{"compound": "InLiO2", "space_group": "R-3m", "system": "nitrogen on the oxygen site (N(O)), 1 in 14", "method": "SevenNet-l3i5+D3(BJ) (machine-learned potential)", "substitution energy [eV]": 4.5}
{"compound": "SnMg2Se3", "space_group": "Immm", "system": "bismuth on the tin site (Bi(Sn)), 1 in 5", "method": "PW91", "remark": "doubtful: it includes the strain energy of another functional's geometry", "substitution energy [eV]": 1.2}
{"compound": "Bi3SbSe3Te3", "space_group": "P1", "system": "lead on the bismuth site (Pb(Bi)) (site 1 of 3), 1 in 9", "method": "SevenNet-0+D3(BJ) (machine-learned potential)", "substitution energy [eV]": -0.1}
{"compound": "fluorite-type TiH2", "system": "iron on the titanium site (Fe(Ti)), 1 in 8", "method": "TPSS", "remark": "doubtful: it includes the strain energy of another functional's geometry", "substitution energy [eV]": 2.3}
{"compound": "SiGe", "space_group": "I212121", "system": "bismuth on the silicon site (Bi(Si)) (site 2 of 2), 1 in 16", "method": "PET-OMAD-S (machine-learned potential)", "substitution energy [eV]": 1.3}
{"compound": "SnSi3C4", "space_group": "P-43m", "system": "phosphorus on the tin site (P(Sn)), 1 in 4", "method": "PBEsol", "substitution energy [eV]": -1.4}
{"compound": "Au2Ag3Cu3", "space_group": "P4mm", "system": "Cd substituting for Au (next to 4 Ag and 8 Cu), 1 in 8", "method": "PET-OMat-S (machine-learned potential)", "substitution energy [eV]": 0.3}
{"compound": "MgZn2O3", "space_group": "P3m1", "system": "Au substituting for Mg, under +0.75% of biaxial strain in the (0001) plane ({111} on the underlying cubic axes), 1 in 4", "method": "MACE-MPA-0 (machine-learned potential)", "substitution energy [eV]": 6.5}
{"compound": "tetragonal WSi2", "space_group": "I4/mmm", "system": "V substituting for W, under -2.4% of biaxial strain in the (001) plane, 1 in 9", "method": "RPBE", "remark": "doubtful: it includes the strain energy of another functional's geometry", "substitution energy [eV]": -0.6}
{"compound": "kalsilite (AlKSiO4)", "space_group": "P63", "system": "antimony on the silicon site (Sb(Si)), 1 in 6", "method": "PBEsol", "substitution energy [eV]": 6.6}
{"compound": "GaInNAs", "space_group": "I212121", "system": "aluminum on the indium site (Al(In)), 1 in 8", "method": "PBEsol", "remark": "doubtful: it includes the strain energy of another functional's geometry", "substitution energy [eV]": -1.2}
{"compound": "Al3Rh", "space_group": "P4/mmm", "system": "zinc on the rhodium site (Zn(Rh)), 1 in 8", "method": "r2SCAN", "remark": "doubtful: it includes the strain energy of another functional's geometry", "substitution energy [eV]": 1.9}
{"compound": "ThReB4", "space_group": "Cmmm", "system": "Mn substituting for Re, 1 in 4", "method": "PBEsol", "substitution energy [eV]": -0.1}
{"compound": "Mo3WTe8", "space_group": "Pm", "system": "selenium on the tellurium site (Se(Te)) (site 1 of 8), 1 in 16", "method": "r²SCAN+D3(BJ)", "substitution energy [eV]": -0.6}
{"compound": "Cu2ThSi2", "space_group": "I4/mmm", "system": "lanthanum on the thorium site (La(Th)), 1 in 5", "method": "MACE-MPA-0 (machine-learned potential)", "substitution energy [eV]": -0.1}
{"compound": "MoW3Se8", "space_group": "Pmm2", "system": "chlorine on the selenium site (Cl(Se)) (site 3 of 4), 1 in 16", "method": "PBE", "remark": "doubtful: it includes the strain energy of another functional's geometry", "substitution energy [eV]": 1.2}
{"compound": "Sc3LuN4", "space_group": "R-3m", "system": "cadmium on the scandium site (Cd(Sc)) (site 1 of 2), 1 in 12", "method": "PBEsol", "substitution energy [eV]": 6.4}
{"compound": "Co3Ti3Ge2Si", "space_group": "P3", "system": "antimony on the germanium site (Sb(Ge)) (next to 3 Co and 6 Ti), 1 in 6", "method": "PBEsol", "substitution energy [eV]": 0.9}
{"compound": "Sc3InN4", "space_group": "P4/mmm", "system": "O substituting for N (next to 6 Sc), 1 in 16", "method": "MACE-MPA-0 (machine-learned potential)", "substitution energy [eV]": -3.1}
{"compound": "stishovite (SiO2)", "system": "palladium on the silicon site (Pd(Si)), 1 in 8", "method": "PET-OMat-S (machine-learned potential)", "substitution energy [eV]": 7.5}
{"compound": "η2-CuAl", "system": "iron on the aluminum site (Fe(Al)) (next to 5 Al and 6 Cu), 1 in 15", "method": "r2SCAN", "remark": "doubtful: it includes the strain energy of another functional's geometry", "substitution energy [eV]": 1.2}
{"compound": "β-WP2", "system": "germanium on the phosphorus site (Ge(P)) (4-fold site), 1 in 24", "method": "r²SCAN+SOC", "remark": "doubtful: it includes the strain energy of another functional's geometry", "substitution energy [eV]": 1.0}
{"compound": "ZnPbS2", "space_group": "P63mc", "system": "bismuth on the lead site (Bi(Pb)), 1 in 8", "method": "SevenNet-l3i5 (machine-learned potential)", "remark": "doubtful: it includes the strain energy of another functional's geometry", "substitution energy [eV]": 0.8}
{"compound": "half-Heusler PtYSb", "system": "scandium on the yttrium site (Sc(Y)), 1 in 8", "method": "MACE-MPA-0+D3(BJ) (machine-learned potential)", "substitution energy [eV]": 0.2}